First-principles data

Compound & Space group & Theory & Remark & E_form [eV/atom] \\
\hline
InGa3Sb3As & R3m & SCAN & doubtful: it includes the strain energy of another functional's geometry & -0.2 \\
Zn4CdS2Te3 & Cm & HSE06 & - & -0.7 \\
Ga5FeLa & P4/mmm & optB88-vdW & not the ground state; doubtful: it includes the strain energy of another functional's geometry & -0.3 \\
Pb2Cu2YBa & P-3m1 & HSE06 & doubtful: it includes the strain energy of another functional's geometry & -0.5 \\
FeCoIn & I4mm & BEEF-vdW & - & 0.1 \\
RhIrCo4Si2 & P-4m2 & PET-OMat-S (machine-learned potential) & - & -0.2 \\
TiCaCl6 & R-3m & WC & doubtful: it relaxed to a cell whose proportions differ from the given one's by over 8% & -2.0 \\
HfTiAg & P4/mmm & LAK & doubtful: it includes the strain energy of another functional's geometry & 0.1 \\
Ga2Al2P3As & P3m1 & HSE06 & doubtful: it includes the strain energy of another functional's geometry & -0.6 \\
BiO2 & I41/amd & MS-B86bl & - & -0.8 \\
Sn2SrSb2 & R-3m & r²SCAN & - & -0.5 \\
InCr2MoB4 & Pmmm & N12 & - & -0.4 \\
ScKS2 & P63/mmc & r2SCAN+D3(BJ)+SOC & - & -2.1 \\
OsAc2KSe6 & Fm-3m & LDA & doubtful & -0.8 \\
Ca3BaGe4O12 & Pm & r²SCAN & doubtful: it includes the strain energy of another functional's geometry & -2.4 \\
Ti4Pt5Al & P4/mmm & PET-OMat-S (machine-learned potential) & - & -0.9 \\
PdGe & P63/mmc & LAK & doubtful: it includes the strain energy of another functional's geometry & -0.2 \\
SnBeCdMgS4 & I-4 & PBEsol & - & -0.8 \\
TiY4P5 & I4/m & PET-OMat-S (machine-learned potential) & - & -1.5 \\
ZnPt4Ta2Mg & R-3m & PET-OMat-S (machine-learned potential) & - & -0.6 \\
CdPb3Se2Te2 & R3m & PBEsol & - & -0.4 \\
HgPb3S4 & P1 & PET-OMAD-S (machine-learned potential) & - & -0.4 \\
Ti4N5 & I4/m & PET-OMAD-S (machine-learned potential) & - & -1.7 \\
Pt2Si3 & P63/mmc & r2SCAN-L & - & -0.4 \\
TiGa2 & Cmmm & SevenNet-0 (machine-learned potential) & - & -0.5 \\
Hf2C & P-3m1 & HSE06 & - & -0.7 \\
PdMg2Ba & Cmcm & r²SCAN & - & -0.4 \\
WCs2I6 & Fm-3m & PET-OMat-S (machine-learned potential) & - & -0.9 \\
La4Pb2O & I4/mmm & LAK & doubtful: it includes the strain energy of another functional's geometry & -1.4 \\
CoPt4Fe5 & P4/mmm & PET-OMat-S (machine-learned potential) & - & -0.2 \\
RhCo3Al4 & P4/mmm & MACE-MPA-0 (machine-learned potential) & - & -0.7 \\
Ga2SrBaF10 & Imm2 & SG4 & doubtful: it includes the strain energy of another functional's geometry & -3.0 \\